Simulation summary

| compound | symmetry | case | method | E_surf [J/m²] |
|---|---|---|---|---|
| Ca2PbF6 | P-3m1 | (10-10) surface, 7.0 Å film | SevenNet-0 (machine-learned potential) | 0.55 |